Simulation summary

We ran r2SCAN+D3(BJ) on ordered Sn0.25Si0.75AsS (P1) and found that its computed E_gap is 1.29 eV.
We ran GGA-PBEsol on Ti6CoS2 (P-62m) and found that its formation energy per atom is -0.91 eV atom⁻¹.
When V_{Si}^{×} (next to 3 Ge and 1 Si) in ordered Si0.5Ge0.25Sn0.25 (P-3m1) (32-atom cell, chemical potentials of the pure elements) is calculated with GGA-PBEsol, the ΔE_f is 2.33 eV.
When the (001) surface of Ru2GeSi (P21) (9.5 Å film) is calculated with GGA-PBEsol, the surface energy is 2.46 J m⁻².
When C_{Si} in B20 nickel monosilicide (1 of 16 replaced) is calculated with HSE12, the near-Fermi-level density of states (DOS, window half-width ≈ 0.4 eV) is 0.163 states/eV per atom.
When Pt5Se2S2 (Pc) is calculated with MS-PBEl (remark: doubtful: it includes the strain energy of another functional's geometry), the formation energy per atom is -0.24 eV atom⁻¹.
We ran HSE06 hybrid DFT on Lu_{Y} in scheelite-type yttrium orthovanadate (1 of 8 replaced) (remark: doubtful: it includes the strain energy of another functional's geometry) and found that its substitution energy is 0.39 eV.
We ran HSE06 hybrid DFT on the (11-20) surface of SrAg2Te2 (P-3m1) (13.9 Å film) and found that its E_vac − E_VBM is 4.82 eV.